Simulation summary

Al<sub>2</sub>Ga<sub>3</sub>Sr<sub>3</sub> [Cmcm]
functional: r2SCAN
DOS at E<sub>F</sub>: 0.30 per eV per atom

CoPPd [P4/nmm]
functional: r2SCAN
DOS at E<sub>F</sub>: 0.23 per eV per atom

Al<sub>2</sub>NbTa<sub>2</sub> [P4/mbm]
functional: r2SCAN
DOS at E<sub>F</sub>: 0.31 per eV per atom

AuBiCa<sub>2</sub> [P4/mmm]
functional: r²SCAN+rVV10
DOS at E<sub>F</sub>: 0.27 per eV per atom

AlGe<sub>2</sub>LaMn [I-4m2]
functional: r2SCAN
DOS at E<sub>F</sub>: 0.17 per eV per atom

Sc2Zr2SbAs [I4mm]
functional: r2SCAN
DOS at E<sub>F</sub>: 0.98 per eV per atom

N<sub>6</sub>Sc<sub>5</sub>Zr [C2/m]
functional: r2SCAN
DOS at E<sub>F</sub>: 0.13 per eV per atom

CuNiSe<sub>2</sub> [P-1]
functional: r2SCAN
DOS at E<sub>F</sub>: 0.56 per eV per atom

BaPt<sub>2</sub>Zn<sub>4</sub> [P4<sub>2</sub>/mnm]
functional: r2SCAN
DOS at E<sub>F</sub>: 0.27 per eV per atom

Au<sub>3</sub>BaLa [Cmcm]
functional: r2SCAN
DOS at E<sub>F</sub>: 0.52 per eV per atom

Al<sub>2</sub>GaLaPd [Imm2]
functional: r2SCAN
DOS at E<sub>F</sub>: 0.44 per eV per atom

MnSb<sub>4</sub> [C2/m]
functional: r²SCAN+rVV10
DOS at E<sub>F</sub>: 0.40 per eV per atom

Al<sub>4</sub>EuRhSi<sub>2</sub> [P4/mmm]
functional: r2SCAN
DOS at E<sub>F</sub>: 0.28 per eV per atom

SrAg2In6 [P4/mmm]
functional: r2SCAN
DOS at E<sub>F</sub>: 0.43 per eV per atom

Ca<sub>2</sub>IrO<sub>6</sub>Rh [C2/m]
functional: r2SCAN
DOS at E<sub>F</sub>: 0.23 per eV per atom

InNZr<sub>2</sub> [Cmcm]
functional: r2SCAN
DOS at E<sub>F</sub>: 0.56 per eV per atom

AuCrTe<sub>4</sub> [P2/m]
functional: r²SCAN+rVV10
DOS at E<sub>F</sub>: 0.068 per eV per atom

Se<sub>5</sub>Sn<sub>6</sub>Te [C2/m]
functional: r²SCAN+rVV10
DOS at E<sub>F</sub>: 0.002 per eV per atom

Pd3Ga [I4/mcm]
functional: r2SCAN
DOS at E<sub>F</sub>: 0.50 per eV per atom

NiSe<sub>3</sub>Y<sub>4</sub> [Cmmm]
functional: r2SCAN
DOS at E<sub>F</sub>: 0.50 per eV per atom

CsMo<sub>3</sub>S<sub>3</sub> [P6<sub>3</sub>/m]
functional: r2SCAN
DOS at E<sub>F</sub>: 0.008 per eV per atom

Na<sub>2</sub>PaScSe<sub>4</sub> [P2/m]
functional: r2SCAN
DOS at E<sub>F</sub>: 0.37 per eV per atom

Ga<sub>11</sub>Ti<sub>5</sub> [P4mm]
functional: r2SCAN
DOS at E<sub>F</sub>: 0.31 per eV per atom

Ca<sub>3</sub>Ge<sub>4</sub>Ir<sub>4</sub> [I-43m]
functional: r2SCAN
DOS at E<sub>F</sub>: 0.59 per eV per atom

HfNb<sub>2</sub>Ta [P4/mmm]
functional: r2SCAN
DOS at E<sub>F</sub>: 1.48 per eV per atom

τ-boride B<sub>6</sub>Co<sub>21</sub>Ta<sub>2</sub>
functional: r2SCAN
DOS at E<sub>F</sub>: 0.72 per eV per atom

BaMgPd [P4/nmm]
functional: r2SCAN
DOS at E<sub>F</sub>: 0.30 per eV per atom

RuV<sub>14</sub>W [Cmmm]
functional: r2SCAN
DOS at E<sub>F</sub>: 1.23 per eV per atom

Pd9Ga2Sn [P4/mmm]
functional: r2SCAN
DOS at E<sub>F</sub>: 0.77 per eV per atom

AgCuZr<sub>4</sub> [P4/mmm]
functional: r2SCAN
DOS at E<sub>F</sub>: 0.55 per eV per atom

La<sub>2</sub>PdPt [R-3m]
functional: r2SCAN
DOS at E<sub>F</sub>: 0.56 per eV per atom

CSSc<sub>4</sub> [Imma]
functional: r2SCAN
DOS at E<sub>F</sub>: 0.63 per eV per atom